DFT results

Q: What does DFT-HSE06 give for In7GaP8 (F-43m)?
A: The computed band gap in the presence of spin-orbit coupling is 1.37 eV.